Computed values

PBEsol run on YAgSe2 (space group P-42_1m) finished: heat of formation = -1.23 eV/atom
PBEsol run on Ba3Mg3CuAu2 (space group P-62m) finished: heat of formation = -0.35 eV/atom
PBEsol run on Zr3PdPtNiAl3 (space group P-6) finished: heat of formation = -0.84 eV/atom
rVV10 run on Nb4MoSSe9 (space group R3m) finished: heat of formation = -0.79 eV/atom
LAK run on BaMgRu2O8 (space group I-4) (remark: doubtful: it includes the strain energy of another functional's geometry) finished: heat of formation = -1.68 eV/atom
HSE06 run on ordered YAs0.2Sb0.8 (space group I4/mmm) (remark: doubtful: it includes the strain energy of another functional's geometry) finished: heat of formation = -1.47 eV/atom
LDA run on Ca4La2As3O2 (space group I4/mmm) (remark: doubtful: it includes the strain energy of another functional's geometry) finished: heat of formation = -2.03 eV/atom
r2SCAN+rVV10 run on pyrite-type lithium superoxide (remark: doubtful: it includes the strain energy of another functional's geometry) finished: heat of formation = -0.93 eV/atom
MS0 run on Fe3Co3Ni4 (space group P3m1) (remark: doubtful: it includes the strain energy of another functional's geometry) finished: heat of formation = 0.00 eV/atom
r2SCAN+D4 run on AsSb3P2 (space group Cm) (remark: doubtful: it includes the strain energy of another functional's geometry) finished: heat of formation = 0.08 eV/atom
SevenNet-l3i5 (machine-learned potential) run on YNi2CuGa4 (space group R-3m) finished: heat of formation = -0.43 eV/atom
r2SCAN run on BaSrSnBiO6 (space group F-43m) finished: heat of formation = -2.19 eV/atom
MACE-MPA-0 (machine-learned potential) run on Ti3Ir2Zn3 (space group P-62m) finished: heat of formation = -0.49 eV/atom
SCAN+rVV10 run on Ta5S8 (space group C2/m) (remark: doubtful: it includes the strain energy of another functional's geometry) finished: heat of formation = -1.13 eV/atom
PET-OMAD-S (machine-learned potential) run on Nb2VRu6Zn3 (space group Immm) finished: heat of formation = -0.24 eV/atom
HSE06 run on LaBS3 (space group P21/m) finished: heat of formation = -1.43 eV/atom
r2SCAN+SOC run on LaY4Ag (space group P4/mmm) finished: heat of formation = -0.07 eV/atom
vdW-DF-cx run on HfZrTi2S4Se4 (space group C2/m) (remark: doubtful: it includes the strain energy of another functional's geometry) finished: heat of formation = -1.39 eV/atom
PBEsol run on Cu4MoSO10 (space group Cm) finished: heat of formation = -1.13 eV/atom
r2SCAN+SOC run on Ir2Cu3Al5 (space group C2/m) (remark: doubtful: it includes the strain energy of another functional's geometry) finished: heat of formation = -0.51 eV/atom
PET-OMAD-S (machine-learned potential) run on Cs2PbBr4 (space group C2/m) finished: heat of formation = -1.55 eV/atom
r2SCAN run on Ga2Al2PSb3 (space group Cm) finished: heat of formation = -0.29 eV/atom
mBEEF run on ZrMnPt2 (space group I4/mmm) (remark: doubtful: it includes the strain energy of another functional's geometry) finished: heat of formation = -0.94 eV/atom
rSCAN run on Cd2SiGePAs3 (space group P1) finished: heat of formation = -0.18 eV/atom
r2SCAN run on Zr3Ti3Ge2P (space group P-62m) finished: heat of formation = -1.02 eV/atom
MACE-MPA-0 (machine-learned potential) run on SnGe2SiC2 (space group P1) (remark: doubtful: it relaxed to a cell whose proportions differ from the given one's by over 8%) finished: heat of formation = 0.48 eV/atom
r2SCAN run on Mg2Zn2Te3Se (space group Pm) finished: heat of formation = -0.87 eV/atom
r2SCAN run on AgBiW2O8 (silver bismuth tungstate) (space group C2/m) finished: heat of formation = -1.89 eV/atom
PET-OMat-S+D3(BJ) (machine-learned potential) run on Zn2HgSe3 (space group P1) finished: heat of formation = -0.39 eV/atom
HSE06 run on Ta2C (space group P-31m) (remark: doubtful: it includes the strain energy of another functional's geometry) finished: heat of formation = -0.71 eV/atom; vs measured: Ta2C (cph metal sublattice): formation enthalpy -0.72 eV/atom (298 K)
LDA run on Sn2PtS6 (space group C2/m) (remark: doubtful: it includes the strain energy of another functional's geometry) finished: heat of formation = -0.54 eV/atom
r2SCAN+rVV10 run on rocksalt tin arsenide (space group Fm-3m) (remark: doubtful: it includes the strain energy of another functional's geometry) finished: heat of formation = -0.09 eV/atom